Calculated properties

With rev-vdW-DF2, we obtain for Al(CH3CH(CH2)CH3)Cp adsorbed on Al-terminated θ-CuAl2(001) (remark: a bond is so stretched that an adsorbate may be little more than its pieces) a ΔΦ_ads at an area of 1.83 nm² per adsorbate of -0.12 eV and a top harmonic vibrational frequency of the adsorbed species of 3083 cm-1.